Compound, Symmetry, System, Theory, Remark, Result
bare monoclinic-phase HfO₂ (001) substrate, -, "Ti atom (in Cl3Ti; bonded to 3 Cl, and to 2 O of the surface) of reacted TiCl4 (split into Cl3Ti (on Hf and O) and Cl (on Hf)), coverage 0.95 per nm²", r2SCAN+rVV10, "the surface is metastable, as it has a lower form; other products may be lower", "shortest Ti–Cl bond length 2.19 Å; distance from Ti to its farthest bonded Cl neighbor 2.75 Å; shortest Ti(adsorbate)–O(surface) bond length 1.76 Å; longest Ti–O(surf) bond length 1.82 Å; height along the surface normal, measured from the adsorbate-free slab's topmost heavy atom 1.1 Å"
amorphous InGaZnO_x (In/Ga/Zn molar ratio 3/2/1), -, "In atom (neighbours O at 2.10, 2.12, 2.12, 2.17 and 2.19 Å; nearest metal Ga at 3.00 Å; 3.94 Å from the defect) at an O vacancy (charge +1; the missing O was bonded to 1 In, 1 Ga and 2 Zn; nearest metals Ga at 1.9 Å, Zn at 2.2 Å, Zn at 2.2 Å, In at 2.4 Å and In at 3.5 Å)", HSE06 on r2SCAN geometries, a learned potential made the glass; it may ionize in a larger cell; this form is never the stable one in HSE06, s-orbital spin population in the atom's PAW sphere 0.004 electrons; n_p↑ − n_p↓ within the atomic PAW sphere 0.002 electrons; on-site d spin population (PAW sphere) 0.001 electrons
the reaction Ir(EtCp)* + O* → Ir(cyclo[C(CHCH3)CHCHCHCH])* + OH* on Ir(211), -, -, r2SCAN+rVV10//rev-vdW-DF2, this method puts whole depositions too far uphill, Δ_rE for separately adsorbed species -0.72 eV
LuSi, Cmcm, 0.2 at.% excess Lu, RPBE + transition-state theory with r2SCAN vibrations, the same calculation in r2SCAN missed its lab check on diffusion in compounds; a lower path may exist, "local Arrhenius slope at 300 °C, as an activation energy, of the net-transport (not tracer) diffusivity of Lu in the a direction 3.12 eV; lg D of Lu parallel to a at 100 °C, mass-transport diffusivity rather than tracer diffusivity, D in cm² s⁻¹ -45.6; lg D of Lu parallel to a at 300 °C, mass-transport diffusivity rather than tracer diffusivity, D in cm² s⁻¹ -30.7; lg D of Lu parallel to a at 400 °C, mass-transport diffusivity rather than tracer diffusivity, D in cm² s⁻¹ -26.7"
amorphous In-Ga oxide (In:Ga = 1:2), -, "O atom (bonded to 1 In and 2 Ga; to 1 In and 3 Ga without the defect; 2.79 Å from the defect) at an O vacancy (charge 0; the missing O was bonded to 2 In and 2 Ga; nearest metals Ga at 1.8 Å, In at 1.8 Å, Ga at 2.2 Å, In at 2.8 Å and Ga at 3.5 Å)", DFT (r2SCAN), such values missed their lab check; a learned potential made the glass; includes a lasting rearrangement of the glass, ¹⁷O NMR quadrupolar coupling parameter C_Q -2.55 MHz; electric field gradient asymmetry parameter 0.43
"H-covered Si(001)-(2×1) with rebonded SB step edges, apart from the reacting sites", -, "reaction SiH2Cl2(g) → SiH2Cl* + Cl* (dissociative adsorption) at two neighbouring rebonded atoms at a step's foot (bare Ge and bare Ge), 4.73 nm² cell", transition-state theory on RPBE//r2SCAN+rVV10, r2SCAN+rVV10 missed its lab check on barriers, "log10 of the number of barrier crossings per second per free site from the gas at 1 Torr, 400 °C -1.8; log10 of the number of barrier crossings per second per free site from the gas at 1 Torr, 600 °C -1.0; log10 of the number of barrier crossings per second per free site from the gas at 1 Torr, 800 °C -0.5; log10 of the number of barrier crossings per second per free site from the gas at 1 Torr, 1000 °C -0.1"
reaction iPr-amd* + O* → CH3CH(CH3)NC(CH3)NC(CH3)CH3* + OH* on Cu(111), -, "iPr-amd: N,N'-diisopropylacetamidinate", r2SCAN+rVV10//rev-vdW-DF2, the same calculation in rev-vdW-DF2 missed its lab check, barrier height from the separately adsorbed reactants 1.01 eV
vacuum-separated Hf₀.₅Zr₀.₅O₂ (011) slab containing 8 cation planes and constructed from the non-centrosymmetric orthorhombic structure (space group Pca2_1), -, "polar axis c, Hf and Zr in alternate planes, with 1 × (Cl⁻ added on the positive face and H⁺ added on the negative face) per 37 Å² cell", LDA on r2SCAN+rVV10 geometries, not checked against measurements; sensitive to the arrangement of H, vacuum level on the side the polarization points toward minus that on the opposite side 2.42 eV
"disordered RuO2 layer on Ru(0001), with 3.8 OH per nm² (a model of ruthenium's native oxide)", -, "reaction O-H* + Ru(tmm)(CO)3 → O-Ru(CO)3(tmm·H)* (Ru(tmm)(CO)3 = tricarbonyl(trimethylenemethane)ruthenium) at a full inhibitor layer of bis(dimethylamino)dimethylsilane (bound by SiMe2(NMe2)2 + H* → SiC4H12N* + C2H7N; 1.9 per nm²), less one molecule per cell,, 1.57 nm² cell, gas at 10 Pa", transition-state theory on optB88-vdW//r2SCAN+rVV10, "not checked against measurements; from a constrained structure, not a true saddle; its electronic state is in doubt; one patch of a glass that a learned potential made; the true top may be higher; with estimated vibrations", "Arrhenius activation energy for reaction from the adsorbed state (250 °C) 0.82 eV; log10 of the first-order rate constant for reaction of the adsorbed species, in s⁻¹, at 250 °C 4.5; log10 of the gross forward rate per site in s⁻¹ at 250 °C, not corrected for the reverse reaction -0.3"
hydroxylated α-Al₂O₃(0001) slab bearing 15.3 bridging OH per square nanometer of surface, -, "band of the umbrella of CH3 bonded to Si (3 modes per cell) at the reacting site after the step O-H* + SiMe3Cl → O-SiMe3* + HCl, 1.4 nm² cell", rev-vdW-DF2, not checked against measurements; the product may have lower forms, out-of-plane IR intensity per cell 28 km/mol
amorphous InGaZnO_x (In/Ga/Zn molar ratio 10/1/1), -, "O atom (neighbours Zn at 1.94 Å (which has 4 O), Ga at 1.99 Å (5 O), In at 2.19 Å (6 O), In at 2.37 Å (6 O); 1.52 Å from the defect) at an O vacancy (charge +2; the missing O was bonded to 3 In and 1 Zn; nearest metals Zn at 2.1 Å, In at 2.2 Å, In at 2.3 Å, In at 2.3 Å and Ga at 3.4 Å)", LAK on r2SCAN geometries, such values missed their lab check; a learned potential made the glass, ¹⁷O NMR quadrupolar coupling parameter C_Q -2.02 MHz; electric field gradient asymmetry parameter 0.77
gaseous RhCl(CO)2, -, 10 Pa in 100 Pa of N2, unimolecular rate theory on CCSD(T)//PBE0-D3(BJ), the same calculation in ωB97M-V missed its lab check on main-group rates; faster routes may be missing, log10 of the upper limit to the total single-step unimolecular decomposition rate in s⁻¹ at 100 °C -10.8; log10 of the upper limit to the total single-step unimolecular decomposition rate in s⁻¹ at 200 °C -4.6; log10 of the upper limit to the total single-step unimolecular decomposition rate in s⁻¹ at 300 °C -0.5; log10 of the upper limit to the total single-step unimolecular decomposition rate in s⁻¹ at 400 °C 2.3; lower bound on the temperature at which the total one-step unimolecular decomposition rate reaches 0.01 s⁻¹ 260 °C
CHOH adsorbed on Si-terminated IrSi(011) (axes b < a < c), -, -, RPBE//rev-vdW-DF2, the same calculation in rev-vdW-DF2 missed its lab check, "ΔE_f (vs. CH₄(g), H₂O(g), H₂(g)) 2.00 eV"
LuCuSn, P6₃/mmc, r2SCAN structure, r2SCAN + Boltzmann transport with a constant mean free path, "this method missed its lab check; the mean Hall coefficient's sign depends on the scattering that is assumed; the bands' parts of the mean Hall coefficient nearly cancel, so unequal scattering could change even its sign", weak-field ordinary Hall coefficient at 295 K with the magnetic field along the a axis -0.911 ×10⁻¹⁰ m³/C; ordinary part of the weak-field Hall coefficient at 295 K for H//c (R_H < 0 if electron-like) -1.02 ×10⁻¹⁰ m³/C; directional mean of the ordinary Hall coefficient for ω_cτ ≪ 1 at 295 K (R_H < 0 for electrons) -0.947 ×10⁻¹⁰ m³/C
"adsorbed SiH₂Cl₂ on the NH-terminated TiN(111) surface, with NH groups occupying all of the next N positions", -, "coverage 1.08 per nm², intact", r2SCAN+rVV10, not checked against measurements; an idealized termination, ΔE_ads (negative means binding) -0.35 eV
the product complex of the gas-phase ligand exchange NbF5 + Zn(C2H5)2 → Nb(C2H5)F4 + Zn(C2H5)F, -, singlet, ωB97M-V//ωB97X-D3(BJ), not checked against measurements, enthalpy relative to the separated reactants at 298 K -72.5 kJ mol⁻¹
bare Cu(111) versus β-Si3N4(0001) with 6.0 OH and 6.0 NH per nm², -, "initial uptake of dichlorobis(cyclopentadienyl)hafnium with no inhibitor, precursor at 10 Pa", transition-state theory on rev-vdW-DF2//r2SCAN+rVV10 (no better than guessing on published processes), "this method missed its lab check on sticking probabilities; first steps on ideal surfaces, not a film's selectivity; the limits are for a further step that takes 1 s or no time; the slab has a lower form; this approach missed its lab check on selectivity; uptake on Cu(111) may be too high; uptake on hydroxylated Si3N4 may be too low", lower end of the estimated range of log10 of the Cu(111) versus hydroxylated Si₃N₄ uptake-rate ratio at 150 °C -2.2; lower end of the estimated range of log10 of the Cu(111) versus hydroxylated Si₃N₄ uptake-rate ratio at 250 °C -3.3; lower end of the estimated range of log10 of the Cu(111) versus hydroxylated Si₃N₄ uptake-rate ratio at 350 °C -2.8; upper limit of log10 of the uptake rate on Cu(111) over that on hydroxylated Si₃N₄ at 150 °C 4.7; upper limit of log10 of the uptake rate on Cu(111) over that on hydroxylated Si₃N₄ at 250 °C 3.8; upper limit of log10 of the uptake rate on Cu(111) over that on hydroxylated Si₃N₄ at 350 °C 3.1
NiSi, Pnma, "carbon atoms inserted at random interstitial positions, 3.1 per 100 lattice sites, begun on the site that a DFT search chose", DFT-PBEsol, the interstitials may not be on their most stable site, mass density 6.01 g/cc; volume dilatation referred to a perfect lattice of as many sites (uncertain by no less than 0.5 percentage points) 2.2 %
bare monoclinic-phase ZrO₂ (1̄11) substrate, -, "F atom (bonded to 2 Zr of the surface) of reacted hexafluorobutadiene (split into C4F4 (on O and Zr) and 2 × F (on Zr)), coverage 0.75 per nm²", HSE06 ΔSCF on r2SCAN+rVV10 geometries, "its lab check passed, but had no case like this; other products may be lower", "E_B(F 1s) (adsorbate-free surface E_vac = 0, calibrated to one experimental line) 688.95 eV"
methyl-functionalized amorphous SiO₂ (model of SiOCH) with 2.8 Si-CH₃/nm² and 1.4 OH/nm², -, "reaction O-H* + SiMe3(NEt2) → O-SiMe3* + HNEt2 (SiMe3(NEt2) = (diethylamino)trimethylsilane), 1.45 nm² cell, gas at 10 Pa", transition-state theory on rev-vdW-DF2//r2SCAN+rVV10, this method missed its lab check on sticking probabilities; one patch of a glass that a learned potential made; the slab may have a lower form, "log10(net TOF / s⁻¹) at 150 °C, without competing reactions -0.7; log10(net TOF / s⁻¹) at 250 °C, without competing reactions -1.2; log10(net TOF / s⁻¹) at 350 °C, without competing reactions -1.5; log10(net TOF / s⁻¹) at 450 °C, without competing reactions -1.7"
perovskite-phase SrTiO₃ with Ca occupying 7 of the Sr sites in 8 formula units, -, "one quasi-random cell, stress-free, space group Pm, pseudocubic axes a ≤ b ≤ c", DFT-PBEsol, the same calculation in PBEsol on the r2SCAN+rVV10 structure missed its lab check, aa component of the electronic dielectric tensor 6.28; ε_∞ along b 6.21; optical dielectric constant along the c axis 6.25
"In on free-standing 1L h-BN with an H-passivated single-ring hexavacancy, one H on each of its 6 edge atoms", -, -, r2SCAN+rVV10, this method missed its lab check, "binding energy at the most stable site, relative to the free atom (positive = bound) 0.53 eV; E_TS (through-sheet penetration, free atom = 0) 0.88 eV; E_f at the lowest-energy site (μ_In = bulk In) 2.11 eV; E_f of the penetration transition state (μ_In = bulk In) 3.53 eV; energy of the lowest-energy site referenced to the adatom on the pristine sheet -0.21 eV; transition-state energy for passing through the sheet, relative to an adatom on the pristine sheet 1.20 eV"
6-layer stack of BN in Ab Bc Ab Bc Ab Bc stacking, -, "sites lettered from the bottom, anions in capitals", rev-vdW-DF2 with spin-orbit coupling, not checked against measurements, layer 5 character of the conduction-band minimum (bottom layer = 1) 12 %; layer 6 character of the conduction-band minimum (bottom layer = 1) 4 %
the gas-phase ligand exchange Pt(CH2CHCH2)2 + SiH2Cl2 → Pt(CH2CHCH2)Cl + SiH2ClCH2CHCH2, -, -, ωB97X-D3(BJ), -, "molar entropy of the transition structure for elementary step 2 of 2 on the singlet PES relative to the separated reactants (298 K, 1 bar) -163.1 J/(mol K); zero-point energy contribution to the transition-state enthalpy relative to the separated reactants (singlet pathway, step 2 of 2) 1.8 kJ mol⁻¹"
GaSb, -, Na atom occupying a Ga lattice site, r2SCAN+rVV10, this charge state isn't settled, QTAIM charge of the Na atom with the defect in the 0 charge state 0.81 e
"thermal ALD of CuAl2 on Al-terminated θ-CuAl2(001) from Cu(P(CH3)3)Cp, then Al(N(CH3)2)3, then H2", -, "doses: 10 Pa for 2 s then 100 Pa for 10 s then 100 Pa for 10 s, with 5 s purges", a mean-field microkinetic model on r2SCAN+rVV10//rev-vdW-DF2 (worse than guessing on published processes), "this model missed its lab check; the precursor already loosens a ligand as it lands; the model has no sink for the precursor's carbon, so any that stays limits growth; saturation is unsure, as dense layers rebuild the surface; no growth of CuAl2, with solid C favoured; that may be false, as this functional puts deposition too far uphill; not yet steady", net Al atom uptake per ALD cycle at 100 °C 0.00 atoms/nm²; net Cu atom uptake per ALD cycle at 100 °C 0.011 atoms/nm²
gas-phase dissociative electron attachment e⁻ + Mo(allyl)3 → Mo(allyl)2⁻ + allyl, -, -, PBE0-D3(BJ)//ωB97X-D3(BJ), not checked against measurements; a ground state's spin is unsure, minimum energy thermochemically required for the reaction at 0 K 1.73 eV
the aqueous oxidation of the Si-Sn bond of SiH2(OH)-SnH3 (a cluster model of SiGeSn) by peracetic acid, -, "3 further explicit waters, etchant at 1 mol/L, multistep oxidation", ωB97M-V/SMD//B3LYP-D4, this method missed its lab check, "largest free energy barrier at 25 °C measured from the reactants or any preceding minimum 72.7 kJ mol⁻¹; log10 k (Eyring, per bond, k in s⁻¹, 25 °C, 1 M etchant) 0.1; log10 of the bimolecular Eyring rate constant per bond (L mol⁻¹ s⁻¹, 25 °C, dilute limit) 0.1"
MoSi₂, I4/mmm, Ag atom occupying a Mo lattice site, PBEsol + defect scattering theory, "not checked against measurements; only the initial slope, as a whole at.% may add far less", "Δρ_0,avg/c in the dilute limit 128 μΩ cm per at.%"
reaction Al(C2H5)(Cp)* → Al(Cp)* + C2H5* on Al-terminated RuAl(100), -, -, r2SCAN+rVV10//rev-vdW-DF2, the same calculation in rev-vdW-DF2 missed its lab check, energy barrier for the surface reaction from the adsorbed initial state 0.83 eV
"H-transfer step from adsorbed CH₂CH to the Ni(111) surface, CH₂CH* → C₂H₂* + H*", -, -, RPBE//rev-vdW-DF2, -, energy barrier for the surface reaction from the adsorbed initial state 0.35 eV
amorphous InGaZnO_x (In/Ga/Zn molar ratio 1/1/4), -, "Zn atom (neighbours O at 2.00, 2.02 and 2.03 Å; H at 1.64 Å; nearest metal Zn at 3.08 Å; 1.64 Å from the defect) at interstitial H (charge -1; as H on metal; nearest metals Zn at 1.6 Å, Zn at 1.8 Å, In at 2.9 Å, Zn at 3.0 Å and In at 3.3 Å)", HSE06 on r2SCAN geometries, such values missed their lab check; a learned potential made the glass; usually not the lowest form at this charge, ⁶⁷Zn NQCC (C_Q) 9.5 MHz; electric field gradient asymmetry parameter 0.83